formula, symmetry, case, method, remark, result
AlInPSb, Pmm2, constrained to the InAlAsSb lattice, HSE06, -, minimum optical phonon frequency ω_min at the Γ point (imaginary modes negative) 42.18 cm^-1
CaInGeH, P3m1, -, LAK, -, ΔH_f -0.33 eV atom⁻¹
CoPt8, I4/mmm, pressure: 10 GPa, PET-OMat-S (machine-learned potential), -, volume 14.6 Å^3/atom
Sc2IrNi3, R-3m, -, PET-OMat-S (machine-learned potential), without LO-TO splitting, ω_max(Γ) 320 cm^-1